CaAuF5 (P-1) (-1% biaxial strain in the (001) plane) was studied in SevenNet-l3i5 (machine-learned potential), where its volume equals 18.1 Å³ per atom.
Within SCAN+rVV10, Pt2Pd2Te6SeS (Cm) is found to have a volume of 22.4 Å³ per atom.
Cd2 Hg1 S4 Zn1 (Amm2) was studied in Stillinger-Weber (force field), where its shear modulus (Hill average) equals 32.84 GPa, its Young's modulus (Hill average) equals 84.50 GPa, its Poisson's ratio (Hill average) equals 0.286, its longitudinal speed of sound in a polycrystal equals 4.490 km/s, its transverse speed of sound in a polycrystal equals 2.456 km/s and its elastic Debye temperature equals 284.3 K.
Within SG4, AuCuBr6 (R-3) (remark: without LO-TO splitting) is found to have a highest zone-center phonon frequency of 201 cm⁻¹.
Within PBEsol, C49 HfGe2 (uniaxial [001] strain of -2%) (remark: without LO-TO splitting) is found to have a highest zone-center phonon frequency of 249 cm⁻¹.
Within PBEsol, Fe1 Si1 (Pm-3m) (ε_biax = +2% in the (001) plane) is found to have a density of states within about 0.2 eV of the Fermi level of 0.385 states/eV per atom, an energy relative to the unstrained cell of 13.30 meV/atom and a mean in-plane stress, positive in tension of 10.06 GPa.
Within PBEsol, Cs2Te (Pnma) is found to have a formation energy of -1.03 eV per atom. Measurements on it find a formation enthalpy of -361.42 kJ/mol (solution calorimetry).
Within HISS, La2 Pd1 Zn2 (C2/m) is found to have a volume of 23.3 Å³ per atom.
Cd3 Hg1 S2 Se2 (R3m) was studied in PBEsol, where its bulk modulus equals 56 GPa.
Ni2 V3 (I4/mmm) ([001] axis strained by +2%, remaining dimensions unchanged) was studied in HSE06, where its theoretical band gap equals 0.00 eV.
Within r2SCAN, Ag2 In1 Sc3 (P4/mmm) is found to have a volume of 20.8 Å³ per atom.
Al2 Hf1 V1 (I4/mmm) was studied in HSE06, where its formation energy equals -0.33 eV per atom.
Al4 Ni1 Y3 (Im-3m) was studied in r2SCAN, where its volume equals 21.1 Å³ per atom.
Within PET-OMAD-S (machine-learned potential), La7 Se12 Y1 (C2) is found to have a bulk modulus of 33 GPa.
Within PBEsol, MgSe (P42/mnm) (at 3 GPa) is found to have a volume of 25.4 Å³ per atom.
Within rMS-RPBEl, Zr4PdAg (Cmmm) is found to have a density of states within about 0.2 eV of the Fermi level of 0.589 states/eV per atom.